{"formula": "hexagonal Gd3MnAlS7", "sg": "P63", "xc": "r2SCAN shifted to the HSE06 gap", "photon energy at which the direct absorption coefficient reaches 1 μm⁻¹ [eV]": 2.89, "calculated absorption onset relative to the band gap [eV]": 0.06, "photon energy at which the direct absorption coefficient reaches 10 μm⁻¹ [eV]": 3.20, "linear absorption coefficient (direct transitions, 589 nm) [per μm]": 0.00, "ideal solar cell efficiency for a 0.5 μm thick absorber with direct absorption only [%]": 5.7}
{"formula": "ZnGeN2", "sg": "I-42d", "xc": "r2SCAN shifted to the HSE06 gap", "photon energy at which the direct absorption coefficient reaches 1 μm⁻¹ [eV]": 3.09, "calculated absorption onset relative to the band gap [eV]": 0.08, "photon energy at which the direct absorption coefficient reaches 10 μm⁻¹ [eV]": 4.14, "linear absorption coefficient (direct transitions, 589 nm) [per μm]": 0.00, "ideal solar cell efficiency for a 0.5 μm thick absorber with direct absorption only [%]": 3.7}
{"formula": "C24H34N2O2Si2", "sg": "P-1", "xc": "r2SCAN+rVV10 shifted to the HSE06 gap", "photon energy at which the direct absorption coefficient reaches 1 μm⁻¹ [eV]": 5.07, "calculated absorption onset relative to the band gap [eV]": 0.00, "photon energy at which the direct absorption coefficient reaches 10 μm⁻¹ [eV]": 5.36, "linear absorption coefficient (direct transitions, 589 nm) [per μm]": 0.00, "ideal solar cell efficiency for a 0.5 μm thick absorber with direct absorption only [%]": 0.0}
{"formula": "BaSrCeZrO6", "sg": "P-1", "xc": "r2SCAN shifted to the HSE06 gap", "photon energy at which the direct absorption coefficient reaches 1 μm⁻¹ [eV]": 4.56, "calculated absorption onset relative to the band gap [eV]": 0.29, "photon energy at which the direct absorption coefficient reaches 10 μm⁻¹ [eV]": 4.64, "linear absorption coefficient (direct transitions, 589 nm) [per μm]": 0.00, "ideal solar cell efficiency for a 0.5 μm thick absorber with direct absorption only [%]": 0.0}
{"formula": "rhombohedral NaBa3TaO6", "sg": "R-3c", "xc": "r2SCAN shifted to the HSE06 gap", "photon energy at which the direct absorption coefficient reaches 1 μm⁻¹ [eV]": 5.09, "calculated absorption onset relative to the band gap [eV]": 0.16, "photon energy at which the direct absorption coefficient reaches 10 μm⁻¹ [eV]": 5.63, "linear absorption coefficient (direct transitions, 589 nm) [per μm]": 0.00, "ideal solar cell efficiency for a 0.5 μm thick absorber with direct absorption only [%]": 0.0}
{"formula": "monoclinic KNa2InCl4", "sg": "P2/m", "xc": "r2SCAN+rVV10 shifted to the HSE06 gap", "photon energy at which the direct absorption coefficient reaches 1 μm⁻¹ [eV]": 3.86, "calculated absorption onset relative to the band gap [eV]": 0.21, "photon energy at which the direct absorption coefficient reaches 10 μm⁻¹ [eV]": 4.14, "linear absorption coefficient (direct transitions, 589 nm) [per μm]": 0.00, "ideal solar cell efficiency for a 0.5 μm thick absorber with direct absorption only [%]": 0.1}
{"formula": "AuTa2F12", "sg": "P-1", "xc": "r2SCAN+rVV10 shifted to the HSE06 gap", "photon energy at which the direct absorption coefficient reaches 1 μm⁻¹ [eV]": 5.63, "calculated absorption onset relative to the band gap [eV]": 2.44, "photon energy at which the direct absorption coefficient reaches 10 μm⁻¹ [eV]": 6.33, "linear absorption coefficient (direct transitions, 589 nm) [per μm]": 0.00, "ideal solar cell efficiency for a 0.5 μm thick absorber with direct absorption only [%]": 0.1}
{"formula": "hexagonal Zn2Mo3O8", "sg": "P63mc", "xc": "r2SCAN+U shifted to the HSE06 gap", "photon energy at which the direct absorption coefficient reaches 1 μm⁻¹ [eV]": 2.92, "calculated absorption onset relative to the band gap [eV]": 0.00, "photon energy at which the direct absorption coefficient reaches 10 μm⁻¹ [eV]": 3.05, "linear absorption coefficient (direct transitions, 589 nm) [per μm]": 0.00, "ideal solar cell efficiency for a 0.5 μm thick absorber with direct absorption only [%]": 5.5}
{"formula": "tetragonal K2Li(NH2)3", "sg": "P42/m", "xc": "r2SCAN shifted to the HSE06 gap", "photon energy at which the direct absorption coefficient reaches 1 μm⁻¹ [eV]": 3.79, "calculated absorption onset relative to the band gap [eV]": 0.17, "photon energy at which the direct absorption coefficient reaches 10 μm⁻¹ [eV]": 6.10, "linear absorption coefficient (direct transitions, 589 nm) [per μm]": 0.00, "ideal solar cell efficiency for a 0.5 μm thick absorber with direct absorption only [%]": 0.3}
{"formula": "orthorhombic Ba2YF7", "sg": "Pnma", "xc": "r2SCAN shifted to the HSE06 gap", "photon energy at which the direct absorption coefficient reaches 1 μm⁻¹ [eV]": 8.55, "calculated absorption onset relative to the band gap [eV]": 0.28, "photon energy at which the direct absorption coefficient reaches 10 μm⁻¹ [eV]": 9.72, "linear absorption coefficient (direct transitions, 589 nm) [per μm]": 0.00, "ideal solar cell efficiency for a 0.5 μm thick absorber with direct absorption only [%]": 0.0}
{"formula": "NaZn2(SeO3)2(OH)", "sg": "Pnma", "xc": "r2SCAN shifted to the HSE06 gap", "photon energy at which the direct absorption coefficient reaches 1 μm⁻¹ [eV]": 5.91, "calculated absorption onset relative to the band gap [eV]": 0.22, "photon energy at which the direct absorption coefficient reaches 10 μm⁻¹ [eV]": 6.10, "linear absorption coefficient (direct transitions, 589 nm) [per μm]": 0.00, "ideal solar cell efficiency for a 0.5 μm thick absorber with direct absorption only [%]": 0.0}
{"formula": "orthorhombic BiO(IO3)", "sg": "Pca21", "xc": "r2SCAN+rVV10 shifted to the HSE06 gap", "photon energy at which the direct absorption coefficient reaches 1 μm⁻¹ [eV]": 3.86, "calculated absorption onset relative to the band gap [eV]": 0.32, "photon energy at which the direct absorption coefficient reaches 10 μm⁻¹ [eV]": 4.51, "linear absorption coefficient (direct transitions, 589 nm) [per μm]": 0.00, "ideal solar cell efficiency for a 0.5 μm thick absorber with direct absorption only [%]": 0.1}
{"formula": "monoclinic Ba3MoO6", "sg": "C2/m", "xc": "r2SCAN shifted to the HSE06 gap", "photon energy at which the direct absorption coefficient reaches 1 μm⁻¹ [eV]": 3.88, "calculated absorption onset relative to the band gap [eV]": 0.57, "photon energy at which the direct absorption coefficient reaches 10 μm⁻¹ [eV]": 4.21, "linear absorption coefficient (direct transitions, 589 nm) [per μm]": 0.00, "ideal solar cell efficiency for a 0.5 μm thick absorber with direct absorption only [%]": 0.2}
{"formula": "triclinic C18H20Br2N4O6", "sg": "P-1", "xc": "r2SCAN+rVV10 shifted to the HSE06 gap", "photon energy at which the direct absorption coefficient reaches 1 μm⁻¹ [eV]": 4.22, "calculated absorption onset relative to the band gap [eV]": 0.04, "photon energy at which the direct absorption coefficient reaches 10 μm⁻¹ [eV]": 4.25, "linear absorption coefficient (direct transitions, 589 nm) [per μm]": 0.00, "ideal solar cell efficiency for a 0.5 μm thick absorber with direct absorption only [%]": 0.0}
{"formula": "tetragonal LaAgTiO4", "sg": "P4/nmm", "xc": "r2SCAN shifted to the HSE06 gap", "photon energy at which the direct absorption coefficient reaches 1 μm⁻¹ [eV]": 3.30, "calculated absorption onset relative to the band gap [eV]": 0.24, "photon energy at which the direct absorption coefficient reaches 10 μm⁻¹ [eV]": 4.57, "linear absorption coefficient (direct transitions, 589 nm) [per μm]": 0.00, "ideal solar cell efficiency for a 0.5 μm thick absorber with direct absorption only [%]": 1.8}
{"formula": "monoclinic SrGa2I4", "sg": "C2/m", "xc": "r2SCAN+rVV10 shifted to the HSE06 gap", "photon energy at which the direct absorption coefficient reaches 1 μm⁻¹ [eV]": 3.35, "calculated absorption onset relative to the band gap [eV]": 0.33, "photon energy at which the direct absorption coefficient reaches 10 μm⁻¹ [eV]": 3.80, "linear absorption coefficient (direct transitions, 589 nm) [per μm]": 0.00, "ideal solar cell efficiency for a 0.5 μm thick absorber with direct absorption only [%]": 2.5}
{"formula": "C10H8CdN2O4S", "sg": "P-421m", "xc": "r2SCAN+rVV10 shifted to the HSE06 gap", "photon energy at which the direct absorption coefficient reaches 1 μm⁻¹ [eV]": 3.71, "calculated absorption onset relative to the band gap [eV]": 0.31, "photon energy at which the direct absorption coefficient reaches 10 μm⁻¹ [eV]": 4.98, "linear absorption coefficient (direct transitions, 589 nm) [per μm]": 0.00, "ideal solar cell efficiency for a 0.5 μm thick absorber with direct absorption only [%]": 0.7}
{"formula": "C22H8F14N2O4", "sg": "P-1", "xc": "r2SCAN+rVV10 shifted to the HSE06 gap", "photon energy at which the direct absorption coefficient reaches 1 μm⁻¹ [eV]": 2.95, "calculated absorption onset relative to the band gap [eV]": 0.18, "photon energy at which the direct absorption coefficient reaches 10 μm⁻¹ [eV]": 2.95, "linear absorption coefficient (direct transitions, 589 nm) [per μm]": 0.00, "ideal solar cell efficiency for a 0.5 μm thick absorber with direct absorption only [%]": 4.7}
{"formula": "monoclinic Na2BiInO4", "sg": "P2/m", "xc": "r2SCAN shifted to the HSE06 gap + SOC", "photon energy at which the direct absorption coefficient reaches 1 μm⁻¹ [eV]": 3.04, "calculated absorption onset relative to the band gap [eV]": 0.48, "photon energy at which the direct absorption coefficient reaches 10 μm⁻¹ [eV]": 3.48, "linear absorption coefficient (direct transitions, 589 nm) [per μm]": 0.00, "ideal solar cell efficiency for a 0.5 μm thick absorber with direct absorption only [%]": 3.3}
{"formula": "orthorhombic SrMg14NiO16", "sg": "Pmmm", "xc": "r2SCAN+U shifted to the HSE06 gap", "photon energy at which the direct absorption coefficient reaches 1 μm⁻¹ [eV]": 5.01, "calculated absorption onset relative to the band gap [eV]": 0.27, "photon energy at which the direct absorption coefficient reaches 10 μm⁻¹ [eV]": 5.51, "linear absorption coefficient (direct transitions, 589 nm) [per μm]": 0.00, "ideal solar cell efficiency for a 0.5 μm thick absorber with direct absorption only [%]": 0.0}
{"formula": "orthorhombic CoWTeO6", "sg": "P21212", "xc": "r2SCAN+U+rVV10 shifted to the HSE06 gap", "photon energy at which the direct absorption coefficient reaches 1 μm⁻¹ [eV]": 4.29, "calculated absorption onset relative to the band gap [eV]": 0.21, "photon energy at which the direct absorption coefficient reaches 10 μm⁻¹ [eV]": 4.57, "linear absorption coefficient (direct transitions, 589 nm) [per μm]": 0.00, "ideal solar cell efficiency for a 0.5 μm thick absorber with direct absorption only [%]": 0.0}
{"formula": "C13H10CdCl2N6", "sg": "P-1", "xc": "r2SCAN+rVV10 shifted to the HSE06 gap", "photon energy at which the direct absorption coefficient reaches 1 μm⁻¹ [eV]": 3.86, "calculated absorption onset relative to the band gap [eV]": 0.10, "photon energy at which the direct absorption coefficient reaches 10 μm⁻¹ [eV]": 4.18, "linear absorption coefficient (direct transitions, 589 nm) [per μm]": 0.00, "ideal solar cell efficiency for a 0.5 μm thick absorber with direct absorption only [%]": 0.2}
{"formula": "monoclinic AgCO2N6", "sg": "P2/c", "xc": "r2SCAN shifted to the HSE06 gap", "photon energy at which the direct absorption coefficient reaches 1 μm⁻¹ [eV]": 3.67, "calculated absorption onset relative to the band gap [eV]": 0.16, "photon energy at which the direct absorption coefficient reaches 10 μm⁻¹ [eV]": 4.04, "linear absorption coefficient (direct transitions, 589 nm) [per μm]": 0.00, "ideal solar cell efficiency for a 0.5 μm thick absorber with direct absorption only [%]": 0.7}
{"formula": "monoclinic LiGdW2O8", "sg": "P2/c", "xc": "r2SCAN shifted to the HSE06 gap", "photon energy at which the direct absorption coefficient reaches 1 μm⁻¹ [eV]": 5.26, "calculated absorption onset relative to the band gap [eV]": 0.14, "photon energy at which the direct absorption coefficient reaches 10 μm⁻¹ [eV]": 5.37, "linear absorption coefficient (direct transitions, 589 nm) [per μm]": 0.00, "ideal solar cell efficiency for a 0.5 μm thick absorber with direct absorption only [%]": 0.0}
{"formula": "monoclinic Ca2WO5", "sg": "P21/c", "xc": "r2SCAN shifted to the HSE06 gap", "photon energy at which the direct absorption coefficient reaches 1 μm⁻¹ [eV]": 4.39, "calculated absorption onset relative to the band gap [eV]": 0.15, "photon energy at which the direct absorption coefficient reaches 10 μm⁻¹ [eV]": 4.73, "linear absorption coefficient (direct transitions, 589 nm) [per μm]": 0.00, "ideal solar cell efficiency for a 0.5 μm thick absorber with direct absorption only [%]": 0.0}
{"formula": "monoclinic Ba2Ni(PO4)2", "sg": "P21/c", "xc": "r2SCAN+U shifted to the HSE06 gap", "photon energy at which the direct absorption coefficient reaches 1 μm⁻¹ [eV]": 5.61, "calculated absorption onset relative to the band gap [eV]": 0.01, "photon energy at which the direct absorption coefficient reaches 10 μm⁻¹ [eV]": 6.90, "linear absorption coefficient (direct transitions, 589 nm) [per μm]": 0.00, "ideal solar cell efficiency for a 0.5 μm thick absorber with direct absorption only [%]": 0.0}
{"formula": "orthorhombic RbAsO2", "sg": "Pbcm", "xc": "r2SCAN shifted to the HSE06 gap", "photon energy at which the direct absorption coefficient reaches 1 μm⁻¹ [eV]": 5.34, "calculated absorption onset relative to the band gap [eV]": 0.16, "photon energy at which the direct absorption coefficient reaches 10 μm⁻¹ [eV]": 5.42, "linear absorption coefficient (direct transitions, 589 nm) [per μm]": 0.00, "ideal solar cell efficiency for a 0.5 μm thick absorber with direct absorption only [%]": 0.0}
{"formula": "C16H14INO", "sg": "P21", "xc": "r2SCAN+rVV10 shifted to the HSE06 gap", "photon energy at which the direct absorption coefficient reaches 1 μm⁻¹ [eV]": 4.17, "calculated absorption onset relative to the band gap [eV]": 0.02, "photon energy at which the direct absorption coefficient reaches 10 μm⁻¹ [eV]": 4.21, "linear absorption coefficient (direct transitions, 589 nm) [per μm]": 0.00, "ideal solar cell efficiency for a 0.5 μm thick absorber with direct absorption only [%]": 0.0}
{"formula": "monoclinic BiAl(PO4)2", "sg": "C2/m", "xc": "r2SCAN shifted to the HSE06 gap + SOC", "photon energy at which the direct absorption coefficient reaches 1 μm⁻¹ [eV]": 4.61, "calculated absorption onset relative to the band gap [eV]": 0.23, "photon energy at which the direct absorption coefficient reaches 10 μm⁻¹ [eV]": 4.79, "linear absorption coefficient (direct transitions, 589 nm) [per μm]": 0.00, "ideal solar cell efficiency for a 0.5 μm thick absorber with direct absorption only [%]": 0.0}
{"formula": "triclinic C16H10N4O4", "sg": "P-1", "xc": "r2SCAN+rVV10 shifted to the HSE06 gap", "photon energy at which the direct absorption coefficient reaches 1 μm⁻¹ [eV]": 4.15, "calculated absorption onset relative to the band gap [eV]": 0.06, "photon energy at which the direct absorption coefficient reaches 10 μm⁻¹ [eV]": 4.31, "linear absorption coefficient (direct transitions, 589 nm) [per μm]": 0.00, "ideal solar cell efficiency for a 0.5 μm thick absorber with direct absorption only [%]": 0.0}
{"formula": "triclinic K2Ca4USi4O16", "sg": "P-1", "xc": "r2SCAN shifted to the HSE06 gap", "photon energy at which the direct absorption coefficient reaches 1 μm⁻¹ [eV]": 4.79, "calculated absorption onset relative to the band gap [eV]": 0.77, "photon energy at which the direct absorption coefficient reaches 10 μm⁻¹ [eV]": 5.70, "linear absorption coefficient (direct transitions, 589 nm) [per μm]": 0.00, "ideal solar cell efficiency for a 0.5 μm thick absorber with direct absorption only [%]": 0.0}
{"formula": "monoclinic Fe2(SO4)3", "xc": "r2SCAN+U shifted to the HSE06 gap", "photon energy at which the direct absorption coefficient reaches 1 μm⁻¹ [eV]": 3.71, "calculated absorption onset relative to the band gap [eV]": 0.04, "photon energy at which the direct absorption coefficient reaches 10 μm⁻¹ [eV]": 3.84, "linear absorption coefficient (direct transitions, 589 nm) [per μm]": 0.00, "ideal solar cell efficiency for a 0.5 μm thick absorber with direct absorption only [%]": 0.5}